Computed values

[ωB97M-V//r2SCAN+rVV10 with a CCSD(T) cluster correction] α-quartz SiO2(0001) with 9.7 OH per nm², all in geminal Si(OH)2 pairs, etch step (*O)2SiF2 + HF(g) + HF(g) → (*O)SiF3 + *OH + HF(g) (HF breaking the Si-O back bond, with a second HF as the proton's relay), 1.44 nm² surface cell (remark: not checked against measurements): total adsorption energy of both molecules before reaction, negative if bound = -1.00 eV, E_rxn, isolated reactants to isolated products = 0.01 eV, reaction energy before product desorption, relative to the separated reactants = -0.33 eV
[RPBE//r2SCAN+rVV10] CH3-passivated Si(111) with one CH3 per outermost Si atom, etch step (*Si)3Si(CH3) + H2O(g) + H2O(g) → (*Si)2Si(CH3)(OH) + *SiH + H2O(g) (H2O breaking the Si-Si back bond, with a second H2O as the proton's relay), 1.15 nm² surface cell (remark: not checked against measurements): total adsorption energy of the two co-adsorbed reactants (negative for exothermic adsorption) = -0.09 eV, E(separated products) − E(separated reactants) = 1.59 eV, energy of the adsorbed products relative to the separated reactants = 1.54 eV, desorption energy of the gas-phase product = 0.05 eV